When the reaction [C4H12NSi]* + Mo(C6H6)2 → [C4H12NSi]Mo(C6H6)* + C6H6 at a full inhibitor layer of bis(dimethylamino)dimethylsilane (bound by SiMe2(NMe2)2 + H* → SiC4H12N* + C2H7N; 1.8 per nm²), less one molecule per cell, on amorphous Al₂O₃ film surface with an areal OH density of 7.2/nm² (surface cell area 1.11 nm²) is calculated with optB88-vdW//r²SCAN+rVV10 (remark: not checked against measurements; a structure isn't fully relaxed; one patch of a glass that a learned potential made; the slab has a lower form), the E(separated products) − E(separated reactants) is 1.44 eV.
When the reaction HfCp(NMe2)3 → C11H22HfN3* + H* (by C-H scission; HfCp(NMe2)3 = (cyclopentadienyl)tris(dimethylamido)hafnium) at a full inhibitor layer of pyrrole (bound by pyrrole → C4H4N* + ½ H2; 4.0 per nm²), less one molecule per cell, on bare Cu(111) (1.48 nm² cell, gas at 10 Pa) is calculated with transition-state theory on optB88-vdW//r²SCAN+rVV10 (remark: not checked against measurements; a product has no bond to the surface, and might desorb; with estimated vibrations), the common logarithm of the rate coefficient for the reverse process (per second) at 250 °C is 10.4.
When F on O's site next to a vacancy of Ga in beta-Ga2O3 in C2/m (charge +1, spin 3/2, on the Ga site with 4 O at a mean 1.84 Å and the O site with 3 Ga at a mean 1.91 Å, about Cs symmetry, nucleus: F with 2 Ga at 1.96 Å, part of the defect, 3.06 Å from the atom with the most spin) is calculated with HSE06 (remark: the ground state is unsure; in a test radical the isotropic part was over 25% off the all-electron value), the a_iso(¹⁹F) is 0.08 MHz and the b(¹⁹F) in A∥ = a + 2b is 2.46 MHz.
When a N_O center in α-quartz GeO₂ in P3₁21, #152 (lowest-energy configuration for each charge state) is calculated with r²SCAN (remark: the supercell may bias an open shell's anisotropy; not checked against measurements), the P_min (q = 0), lowest principal value of the elastic dipole tensor Pij (P > 0 for expansion) is -0.7 eV, the P2 (q = 0), elastic dipole tensor eigenvalue with P1 ≤ P2 ≤ P3 (positive for expansion) is 0.1 eV and the maximum eigenvalue of the elastic dipole tensor Pij for q = 0 (positive = expansive) is 1.8 eV.
We ran r²SCAN ΔSCF on HSE06 geometries on an O atom (bonded to 3 Al at 1.78 to 1.82 Å; 2.9 Å from the defect's centre; 1.5 Å into the amorphous Al2O3 from the interface) at an O vacancy with added N (charge 0; spin moment 1 μB; 0.6 Å into the amorphous InGaZnO4 from the interface) in a stack of all-amorphous Al₂O₃-on-InGaZnO₄ stack (remark: atoms' shifts narrowly missed their lab check; one small model of the interface; the mean of any spin-split line) and found that its O 1s core-level shift (CLS) referenced to the same atom in the defect-free cell is -0.10 eV.
We ran RPBE//rev-vdW-DF2 on the reaction SiBr3N(CH3)2* → N(CH3)2* + SiBr3* on Si-terminated tetragonal MoSi2(112) (remark: only an estimate, as no saddle converged; the reactant is unbound in this method, so this means little) and found that its transition-state energy relative to the adsorbed reactant is 0.81 eV.
When the deprotonation of [Cd(C₃H₄N₂)(H₂O)₅]²⁺ in water to give [Cd(C₃H₄N₂)(OH)(H₂O)₄]⁺ and H⁺ (ligand, in any protonation state: imidazole) is calculated with LC-ωPBE-D3(BJ)/SMD//B3LYP-D4 with no outer waters and a literature proton hydration energy (remark: the same calculation in ωB97M-V/SMD missed its lab check; the method's mean absolute error on like measurements is 4.1 log units), the acidity constant pK_a at 25 °C is 12.7.
When the band of the rock of CH3 bonded to Si (mixed with the antisymmetric Si-C stretch of CH3 bonded to Si; the 3rd highest in wavenumber of 3 such; 3 modes per cell) at the reacting site after the step Si-H* + SiMe3(NMe2) → Si-SiMe3* + HNMe2 on H-terminated Si(100)-(2×1) (one H per dimer atom) (1.2 nm² surface cell) is calculated with r²SCAN+rVV10 (remark: the product may have lower forms), the mean harmonic wavenumber weighted by IR intensity is 689 cm⁻¹ and the harmonic wavenumber after deuteration (H → D) is 542 cm⁻¹.